(102)-oriented orthorhombic GaInP2S8 surface (P222)
functional: r2SCAN+rVV10
remark: perhaps lowered by a distortion
surface energy: 0.33 J/m2

(210)-oriented zinc-blende CaTe surface
functional: r²SCAN
remark: perhaps lowered by a distortion
surface energy: 0.48 J/m2

(001)-oriented tetragonal HgMgTe2 surface (I-42d)
functional: r²SCAN
surface energy: 0.31 J/m2

(001)-oriented tetragonal Al2La3O7 surface (I4/mmm)
functional: r²SCAN
surface energy: 0.94 J/m2

(210)-oriented tetragonal AlCu2Si2 surface (P4/nmm)
functional: r²SCAN
surface energy: 0.86 J/m2

(110)-oriented tetragonal ZrTe4 surface (P4/mcc)
functional: r2SCAN+rVV10
surface energy: 0.28 J/m2

(131)-oriented orthorhombic MnCrB3 surface (Cmcm)
functional: r²SCAN
surface energy: 2.28 J/m2

(110)-oriented orthorhombic Pt3TiSc2 surface (Immm)
functional: r²SCAN
surface energy: 1.60 J/m2

(100)-oriented schafarzikite-type MgSb2O4 surface
functional: r²SCAN
surface energy: 0.50 J/m2

(001)-oriented tetragonal Zr2LiSb3 surface (P-4m2)
functional: r2SCAN+rVV10
surface energy: 0.80 J/m2

(031)-oriented orthorhombic GaZnCsF6 surface (Imma)
functional: r²SCAN
surface energy: 0.54 J/m2

(221)-oriented cubic W surface (Pm-3n)
functional: r²SCAN
surface energy: 3.91 J/m2
observed: W (Im-3m): mean surface energy 2.8 J/m² (crystal-vapor)

(021)-oriented monoclinic TiZr3Pb4O12 surface (Pm)
functional: r²SCAN
surface energy: 0.99 J/m2

(51-2)-oriented monoclinic Ga7Au4Y3 surface (C2/m)
functional: r²SCAN
surface energy: 1.00 J/m2

(01-14)-oriented trigonal Al6Pd5 surface (P-3m1)
functional: r²SCAN
surface energy: 1.36 J/m2

(02-27)-oriented rhombohedral Lu4Sr3O9 surface (R3)
functional: r²SCAN
surface energy: 1.25 J/m2

(40-1)-oriented monoclinic InSc2S4 surface (C2/m)
functional: r²SCAN
surface energy: 0.40 J/m2

(131)-oriented monoclinic FeLi4SbO6 surface (C2)
functional: r2SCAN+U
surface energy: 0.95 J/m2

(11-23)-oriented rhombohedral ZnCd4S5 surface (R3m)
functional: r²SCAN
surface energy: 0.55 J/m2

Ho2Rh3Sn5 (Cmc21), (100) surface
functional: r²SCAN
surface energy: 1.21 J/m2

PtZnGe (Pnma), (112) surface
functional: r²SCAN
surface energy: 0.83 J/m2

(401)-oriented orthorhombic In5Pd2Sc4 surface (Pbam)
functional: r²SCAN
surface energy: 1.02 J/m2

(01-18)-oriented rhombohedral PbZr4C3 surface (R-3m)
functional: r²SCAN
surface energy: 1.45 J/m2

(021)-oriented orthorhombic TiHfN surface (Cmmm)
functional: r²SCAN
surface energy: 2.28 J/m2